formula  symmetry  system  theory  remark  result
SiO<sub>2</sub>(101) surface (α-cristobalite) bearing 4.9 OH/nm² as single silanols  -  reaction O-MoOCl3* + H2O + H2O → O-MoOCl2(OH)* + HCl + H2O (co-reactant's ligand exchange; following O-H* + MoOCl4 → O-MoOCl3* + HCl; the grafted Mo is bonded to one O of the surface), surface cell area 1.63 nm²  r2SCAN+rVV10  -  length of the new Mo-O bond in the product 1.87 Å
CH2NH adsorbed on Si-terminated HfSi(210) (axes b < c < a)  -  -  detailed balance with unit sticking on rev-vdW-DF2  this method missed its lab check on binding energies  log10 of the desorption rate constant in s⁻¹ (200 °C) -1.4; log10 of the desorption rate constant in s⁻¹ (300 °C) 1.9; log10 of the desorption rate constant in s⁻¹ (400 °C) 4.2
tetragonal Al<sub>3</sub>Ru<sub>2</sub>  I4/mmm  N<sub>i</sub> migration, along the fastest axis, parallel to the (001) plane, NH<sub>3</sub> and H<sub>2</sub> partial pressures of 1 bar each, dilute-solution approximation, compound formation neglected  r2SCAN+rVV10 + harmonic transition-state theory on rescaled r2SCAN geometries and vibrations  not checked against measurements; reaching this path from the most stable site may cost more  log10 of the permeability in atoms/(m s) (100 °C) -8.2; log10 of the permeability in atoms/(m s) (400 °C) 5.9; log10 of the permeability in atoms/(m s) (800 °C) 12.6
rhombohedral Au<sub>6</sub>Ga<sub>3</sub>Sr<sub>2</sub>  R-3c  crystal structure from r2SCAN  HSE06 + Boltzmann transport with a constant mean free path  not checked against measurements  transverse orbital magnetoresistance Δρ/ρ (averaged over three axes, with field times mean free path at 100 T nm) 4.8 %; transverse orbital magnetoresistance Δρ/ρ (averaged over three axes, with field times mean free path at 1000 T nm) 95 %; longitudinal orbital magnetoresistance Δρ/ρ (averaged over three axes, with field times mean free path at 100 T nm) 2.6 %; longitudinal orbital magnetoresistance Δρ/ρ (averaged over three axes, with field times mean free path at 1000 T nm) 34 %
the gas-phase dissociative ionization e⁻ + SnCl2(NMe2) → SnCl(NMe2) + Cl⁺ + 2 e⁻  -  -  ωB97M-V//ωB97X-D3(BJ)  not checked against measurements  thermochemical threshold energy at 0 K 15.20 eV
bare Mo(110) versus amorphous Si<sub>3</sub>N<sub>4</sub> with 4.3 NH<sub>2</sub> and 4.3 NH per nm²  -  initial uptake of MoCl5 after the inhibitor p-toluidine (100 Pa; a layer with a one-molecule gap in each cell wherever it stays), under 10 Pa of precursor  transition-state theory on r2SCAN+rVV10 (no better than guessing on published processes)  this method missed its lab check on sticking probabilities; first steps on ideal surfaces, not a film's selectivity; one patch of a glass that a learned potential made; the slab has a lower form; this approach missed its lab check on selectivity; uptake on Mo(110) may be too high; uptake on Si3N4 may be too high  log10 of the uptake rate on Mo(110) over that on Si3N4 (250 °C) 0.0; log10 of the uptake rate on Mo(110) over that on Si3N4 (400 °C) 0.1; log10 of the uptake rate on Mo(110) over that on Si3N4 (550 °C) 0.5
amorphous indium-zinc oxide (1:3 In:Zn)  -  Zn atom (bonded to 4 O at 1.93 to 2.10 Å), no defects, quench #4  LAK on r2SCAN geometries  such values missed their lab check; a learned potential made the glass  quadrupole coupling C_Q of ⁶⁷Zn -21.4 MHz
a regular In-O bond near the interface of amorphous Al2O3 on amorphous In3GaZn2O8  -  1.7 Å into the amorphous In3GaZn2O8 from interface 1, total charge 0, reaction: In-O + H2 → In-H + H-O  r²SCAN  one path at one site in one model; may include a change elsewhere in the stack; the end is hardly a minimum; only H's modes are counted, with one too many at the saddle; not checked against measurements  zero-point correction to the forward barrier (with hydrogen) -0.036 eV; zero-point correction to the forward barrier (with deuterium) -0.025 eV; zero-point correction to the reverse barrier (with hydrogen) -0.041 eV; zero-point correction to the reverse barrier (with deuterium) -0.029 eV; zero-point correction to the reaction energy (with hydrogen) 0.005 eV; zero-point correction to the reaction energy (with deuterium) 0.004 eV
t-HfO<sub>2</sub> (101) slab in vacuum (P42/nmc, 6 cation layers)  -  (a, b, c) = (3.6, 3.6, 5.2) Å for indexing, bare slab in a (1 × 2) simulation cell  LDA on r2SCAN+rVV10 geometries  not checked against measurements; it may have no barrier to the lower form; only metastable  surface energy (mean of both faces) 1.46 J/m²; energy relative to the bulk monoclinic (P21/c) phase 454.0 meV per cation; magnitude of the difference between its faces' vacuum levels 0.00 eV
NH<sub>2</sub> adlayer on the Ni/Si-terminated NiSi(010) surface (b < a < c)  -  1.16 nm² surface supercell  optB88-vdW//rev-vdW-DF2  not checked against measurements; the surface itself rearranges; at best metastable in rev-vdW-DF2; the program warned about an electronic state; may be far too high, as forms that rebuild the surface were set aside  mean formation energy per adsorbate (13.9 per nm², against NH3(g) and H2(g)) -0.22 eV
hexagonal Al<sub>3</sub>CZr<sub>5</sub>  P6<sub>3</sub>/mcm  crystal structure from r2SCAN  LAK  -  product ρλ of resistivity and mean free path (constant mean free path, along a) 44.0 ×10⁻¹⁶ Ω m²; product ρλ of resistivity and mean free path (constant mean free path, along c) 7.10 ×10⁻¹⁶ Ω m²; product ρλ of resistivity and mean free path (constant mean free path, from the conductivity's mean over directions) 16.1 ×10⁻¹⁶ Ω m²
aqueous-phase acidic hydrolysis of the silicon–nitrogen bond by H<sub>3</sub>O⁺ in silicon nitride modeled as the SiF<sub>3</sub>-NHSiH<sub>3</sub> cluster  -  1 M etchant, 3 more waters treated explicitly, associative channel  DLPNO-CCSD(T)/CBS//B3LYP-D4 plus ωB97M-V/SMD solvation  this method missed its lab check; probably too high, as the hydronium must stay beside the bond  Gibbs energy of the reactant complex relative to the separated reactants (25 °C) 38.5 kJ/mol; Gibbs energy of the first transition state relative to the separated reactants (Si-O forms, 25 °C) 60.1 kJ/mol; Gibbs energy of the first intermediate relative to the separated reactants (adduct, 25 °C) 53.5 kJ/mol; Gibbs energy of the second transition state relative to the separated reactants (2 H transfers, 25 °C) 62.2 kJ/mol; Gibbs energy of the product complex relative to the separated reactants (25 °C) -14.5 kJ/mol
bare Ru(0001)  -  reaction WF6 → WF5* + F* (dissociative adsorption), 1.01 nm² cell  rev-vdW-DF2//r2SCAN+rVV10  not checked against measurements  adsorption energy before reaction (negative if bound) -0.62 eV; reaction energy (from the separated reactants to the product) -0.77 eV; reaction energy (from the separated reactants to the product, at the best site found) -0.90 eV
MgO  Fm-3m  vacancy on O's site, charge +2, no free-carrier scattering, 1e20 defects/cm³  r2SCAN + T-matrix and Boltzmann transport  this method missed its lab check on dopants that give free carriers; the defect's scattering is probably a little low; a lower structure may have been missed; this charge state may not be the stable one  lattice thermal conductivity at 300 K (free paths limited by boundaries to 20 nm) 16.4 W/(m K); lattice thermal conductivity at 300 K (free paths limited by boundaries to 100 nm) 25.6 W/(m K); lattice thermal conductivity at 300 K (free paths limited by boundaries to 1000 nm) 34.4 W/(m K)
one Al atom on suspended single-layer 1H-MoSe<sub>2</sub> with a vacancy cluster of one Mo plus three nearest-neighbour Se atoms, cut from the top face  -  adsorption geometry, approach from the underside  r2SCAN+rVV10  -  Bader charge of Al 1.68 e; Hirshfeld moment of Al 0.08 μB; net spin moment 1 μB; shortest Al-Se distance 2.41 Å; shortest Al-Mo distance 2.69 Å
β-silicon carbide  -  Zn in an interstitial position, [defect] = 1×10²⁰ cm⁻³, q = +2, ignoring scattering from mobile carriers  HSE06 (partly with r2SCAN force constants) + T-matrix and Boltzmann transport  the same calculation in r2SCAN missed its lab check on dopants that give free carriers; the defect's scattering is probably a little low; may not be converged in the phonon mesh  reduction of the lattice thermal conductivity at 300 K 61 %; added thermal resistivity at 300 K 2.9 m K/kW